Calculated properties

Within RPBE, B2H6 on unpassivated, bare Ni(111) (1.20 intact molecules per nm²) (remark: the same calculation in r2SCAN+rVV10 missed its lab check; at best metastable, as a reacted form is lower in r2SCAN+rVV10) is found to have a ΔE_ads (negative means binding) of -0.19 eV.